First-principles data

clean TiN(100) surface, (1,3-cyclohexadiene)(p-cymene)ruthenium adsorbed on a full inhibitor layer of acetic acid (bound by AcOH → C2H3O2* + ½ H2; 5.6 per nm²), less one molecule per cell,, 1.78 nm² cell by r2SCAN+rVV10 -> nearest-neighbour distance from the molecule's H to surface Ti 2.51 Å, height of the precursor Ru atom above the topmost heavy atom of the undisturbed layer 1.6 Å, total Bader charge of the adsorbed molecule 0.01 e